DFT results

When interstitial hydrogen in amorphous indium tin zinc oxide (In:Sn:Zn = 4:1:1) is calculated with HSE06 (relaxed in HSE06) (remark: a learned potential made the glass; not checked against measurements; only 5 of 18 sites gave a value; in r2SCAN it would probably ionise first at some sites; a larger cell would probably lower r2SCAN's barrier at most sites), the standard deviation over sites of the lowest single-hop barrier (charge -1, from H on metal to a hydroxyl) is 0.34 eV.
When a single F-for-O substitution in a low-density model of amorphous InGaZnO4 at 4.75 g/cm³ is calculated with DD-PBE0 (remark: a learned potential made the glass; not checked against measurements; a lower hop is often missed; one hop doesn't show how mobile it is), the standard deviation over sites of the lowest single-hop barrier (charge +1, F moves to another place) is 0.48 eV.
When oxygen vacancy in amorphous In–W–O (In:W = 5:1) is calculated with HISS (remark: a learned potential made the glass; not checked against measurements), the standard deviation over sites of the lowest single-hop barrier (charge +2, the vacancy moves) is 0.42 eV.
When oxygen vacancy (V_O) in amorphous indium tin zinc oxide with In:Sn:Zn = 3:1:2 is calculated with r2SCAN meta-GGA (remark: a learned potential made the glass; not checked against measurements), the standard deviation over sites of the lowest single-hop barrier (charge +2, the vacancy moves) is 0.30 eV.
When interstitial H in amorphous In-Al oxide (In:Al = 2:1) is calculated with HISS (remark: a learned potential made the glass; not checked against measurements; only 6 of 12 sites gave a value; in r2SCAN it would probably ionise first at most sites; a larger cell would probably lower r2SCAN's barrier at some sites), the standard deviation over sites of the lowest single-hop barrier (charge -1, from H on metal to a hydroxyl) is 0.28 eV.
When an O vacancy with two H inside, in amorphous InGaO (cation ratio In:Ga = 1:5) is calculated with HSE06 hybrid DFT (remark: a learned potential made the glass; not checked against measurements), the standard deviation over sites of the lowest single-hop barrier (charge 0, from two H on metals to one H on metal and a hydroxyl) is 0.33 eV.
We ran DD-PBE0 on a V_O filled by two H in amorphous In-Ga-Zn-O, In:Ga:Zn = 1:1:4 (remark: a learned potential made the glass; not checked against measurements) and found that its standard deviation over sites of the lowest single-hop barrier (charge 0, from two H on metals to one H on metal and a hydroxyl) is 0.24 eV.
When an H-occupied O vacancy in amorphous In-La oxide with In:La = 5:1 is calculated with HSE06 (relaxed in HSE06) (remark: a learned potential made the glass; not checked against measurements; in r2SCAN it would probably ionise first at some sites), the standard deviation over sites of the lowest single-hop barrier (charge +1, from H on metal to a hydroxyl) is 0.33 eV and the standard deviation over sites of the lowest single-hop barrier (charge +1, H moves among the metals) is 0.41 eV.
When oxygen vacancy in amorphous In–Mg–O (In:Mg = 5:1) is calculated with DD-PBE0 (remark: a learned potential made the glass; not checked against measurements), the standard deviation over sites of the lowest single-hop barrier (charge +2, the vacancy moves) is 0.30 eV.
When hydrogen interstitial defect in a-Sn-Zn-O, Sn/Zn = 1/2 is calculated with HSE06 hybrid DFT (remark: a learned potential made the glass; not checked against measurements; only 6 of 18 sites gave a value; in r2SCAN it would probably ionise first at some sites), the standard deviation over sites of the lowest single-hop barrier (charge -1, from H on metal to a hydroxyl) is 0.25 eV.
We ran HSE06 (relaxed in HSE06) on fluorine incorporated in place of oxygen in an amorphous In-Ga-O network (In-to-Ga ratio of 2 to 1) (remark: a learned potential made the glass; not checked against measurements; a lower hop is often missed; one hop doesn't show how mobile it is; the sites that gave a value needn't be typical) and found that its standard deviation over sites of the lowest single-hop barrier (charge +1, F moves to another place) is 0.74 eV.
We ran HSE06 hybrid DFT on chlorine interstitial defect in a-In-Zn-O, In/Zn = 1/1 (remark: a learned potential made the glass; not checked against measurements; a lower hop is often missed; one hop doesn't show how mobile it is) and found that its standard deviation over sites of the lowest single-hop barrier (charge -1, Cl moves to another place) is 0.69 eV.
We ran HSE06 hybrid DFT on hydrogen interstitial defect in a-In-Sn-O, In/Sn = 5/1 (remark: a learned potential made the glass; not checked against measurements) and found that its standard deviation over sites of the lowest single-hop barrier (charge +1, the proton moves to another O) is 0.17 eV.
When interstitial chlorine in amorphous indium gallium zinc oxide (In:Ga:Zn = 2:2:1) is calculated with r2SCAN meta-GGA (remark: a learned potential made the glass; not checked against measurements; a lower hop is often missed; one hop doesn't show how mobile it is), the standard deviation over sites of the lowest single-hop barrier (charge -1, Cl moves to another place) is 0.60 eV.
When oxygen vacancy (V_O) in amorphous indium aluminum zinc oxide with In:Al:Zn = 3:1:2 is calculated with DD-PBE0 (remark: a learned potential made the glass; not checked against measurements; in r2SCAN it would probably ionise first at most sites; a larger cell would probably lower r2SCAN's barrier at most sites), the standard deviation over sites of the lowest single-hop barrier (charge 0, the vacancy moves) is 0.50 eV.
We ran r2SCAN meta-GGA on interstitial O in amorphous In2O3 (remark: a learned potential made the glass; not checked against measurements; it may sooner change its charge at most sites; a lower hop is often missed) and found that its standard deviation over sites of the lowest single-hop barrier (charge -2, the spare oxide ion moves on) is 0.38 eV and its standard deviation over sites of the lowest single-hop barrier (charge 0, the O-O bond passes to another pair of O) is 0.19 eV.
We ran HSE06 hybrid DFT on Cl_O in amorphous In-Ga-Zn-O (In:Ga:Zn = 10:1:1) (remark: a learned potential made the glass; not checked against measurements; a lower hop is often missed; one hop doesn't show how mobile it is) and found that its standard deviation over sites of the lowest single-hop barrier (charge +1, Cl moves to another place) is 0.78 eV.
We ran r2SCAN meta-GGA on fluorine incorporated in place of oxygen in an amorphous In-Zn-O network (In-to-Zn ratio of 1 to 5) (remark: a learned potential made the glass; not checked against measurements; a lower hop is often missed; one hop doesn't show how mobile it is; the sites that gave a value needn't be typical) and found that its standard deviation over sites of the lowest single-hop barrier (charge +1, F moves to another place) is 0.42 eV.